DFT results

Crystal & Space group & Case & Method & Remark & Result \\
\hline
OH-terminated α-cristobalite SiO$_{2}$(101) with 4.9 single Si-OH groups per nm² & - & band of the O-H stretch of hydrogen-bonded OH bonded to Si (one mode per cell) at the reacting site after the step O-MoOCl3* + H2O → O-MoOCl2(OH)* + HCl (earlier: MoOCl4 binds at O-H and loses Cl as HCl), 1.6 nm² per periodic cell & rev-vdW-DF2 & such values missed their lab check in r2SCAN+rVV10; the product may have lower forms & band position (harmonic approximation) 3363 1/cm \\
H-terminated 4H-SiC(0001) (one H per surface Si atom) & - & band of the rock of CH3 bonded to Si (mixed with the antisymmetric Si-C stretch of CH3 bonded to Si; the 2nd highest in wavenumber of 3 such; 2 modes per cell) at the reacting site after the step Si-H* + SiMe3(NMe2) → Si-SiMe3* + HNMe2, 1.0 nm² per periodic cell & r2SCAN+rVV10 & the product may have lower forms & harmonic vibrational frequency (intensity-weighted average) 765 1/cm \\
hydroxylated m-ZrO$_{2}$(001) with 7.5 bridging OH/nm² & - & band of the Zr-O stretch of O bonded to Mo and Zr (one mode per cell) at the reacting site after the step O-H* + MoO2Cl2 → O-MoO2Cl* + HCl, 1.1 nm² per periodic cell & r2SCAN+rVV10 & such values missed their lab check in r2SCAN+rVV10; the product may have lower forms; less sure, as it couples to atoms that were held & band position (harmonic approximation) 412 1/cm; harmonic frequency of the deuterated isotopologue (D replacing H) 405 1/cm \\
hexagonal La2O3 & P-3m1 & Ge on La's site next to Si on La's site, charge 0, C1 but nearly Cs symmetry, local vibrational mode: the 2nd highest of 4 found about its light atoms & PBEsol at r2SCAN's lattice & its lab check passed, but had no case like this & harmonic wavenumber ν̃ 798 1/cm \\
Mo(110) with 0.5 ML O in threefold hollows, (2×1) & - & gain peak (mostly the C-H stretch of CH3 bonded to N; the lower in wavenumber of 2 such) in the infrared difference spectrum (after less before, reacting groups only, field normal to the surface, 20 cm-1 line width) of the step SiMe3(NMe2) → SiMe3* + NMe2*, 1.1 nm² per periodic cell & r2SCAN+rVV10 & such values missed their lab check in r2SCAN+rVV10; the product may have lower forms & band position (harmonic approximation) 2809 1/cm \\
zinc-blende gallium antimonide & F-43m & H$_\text{i}$-Si$_\text{Sb}$ associate, charge 0, C3v symmetry, local vibrational mode: the 4th highest of 4 & r2SCAN meta-GGA & - & harmonic wavenumber ν̃ 301 1/cm; wavenumber ν̃ in the harmonic approximation (Si-30 replacing Si-28 on the defect's Si site) 293 1/cm \\
clean Si(100)-p(2×2) with buckled dimers & - & band of the antisymmetric Hf-Cl stretch of Cl bonded to Hf (mixed with the motion of the slab's own bonds; one mode per cell) at the reacting site after the step HfCl3* → HfCl2* + Cl* (earlier: HfCl4 dissociates at its bond to Cl), 1.2 nm² per periodic cell & r2SCAN+rVV10 & the product may have lower forms; less sure, as it couples to atoms that were held & band position (harmonic approximation) 396 1/cm \\
bare ruthenium (0001) substrate & - & band of the antisymmetric deformation of CH3 bonded to three Ru (6 modes per cell) at the reacting site after the step AlMe2* → AlMe* + Me* (earlier: AlMe3 monomer dissociates at its bond to Me), 1.0 nm² per periodic cell & rev-vdW-DF2 & such values missed their lab check in r2SCAN+rVV10; one Me had left the Al atom beforehand, which the equation doesn't show; the product may have lower forms & harmonic vibrational frequency (intensity-weighted average) 1277 1/cm \\
aminated monoclinic-phase HfO$_{2}$(001) surface with 3.8 nm⁻² bridging NH$_{2}$ plus 3.8 nm⁻² bridging OH & - & band of the Mo-N stretch of NH bonded to two Hf and Mo (mixed with the skeletal bend at Hf bonded to N and five O; one mode per cell) at the reacting site after the step N-H* + MoO2Cl2 → N-MoO2Cl* + HCl, 1.1 nm² per periodic cell & rev-vdW-DF2 & such values missed their lab check in r2SCAN+rVV10; the product may have lower forms & band position (harmonic approximation) 644 1/cm \\
diamond-cubic germanium & - & Si$_\text{Ge}$-Sb$_\text{Ge}$ associate, at the measured lattice, charge +1, C3v symmetry, local vibrational mode: the 2nd highest of 2, mainly a stretch of Sb-Si & RPBE & - & vibrational wavenumber in the harmonic approximation using a cell with 64 sites and a single k point 361 1/cm \\
wurtzite GaN & P63mc & Sn on Ga's site next to interstitial F, charge +1, C1 symmetry, local vibrational mode: the highest of 3, mostly of atoms other than the defect's F & r2SCAN meta-GGA & may lie within the host's longitudinal optical band & harmonic wavenumber ν̃ 759 1/cm \\
zinc-blende ZnS & F-43m & interstitial H, charge -1, C2v symmetry, local vibrational mode: the 3rd highest of 3, a bend or wag of H across its bonds to Zn and Zn & RPBE at r2SCAN's lattice & - & vibrational wavenumber in the harmonic approximation using a cell with 64 sites and a single k point 803 1/cm \\